Q: What does rev-vdW-DF2//r2SCAN+rVV10 give for the reaction CF3C2H4SH → C3H4F3S* + H* (by S-H scission, opening one of the surface's Si-O bonds) on amorphous SiO2 with 4.1 OH/nm² (1.45 nm² periodic slab model) (remark: r2SCAN+rVV10 missed its lab check on barriers; a lower path may exist; one patch of a glass that a learned potential made; the slab has a lower form)?
A: The activation energy E_a referenced to the adsorbed state is 1.50 eV and the apparent activation energy relative to the separated reactants is 0.81 eV.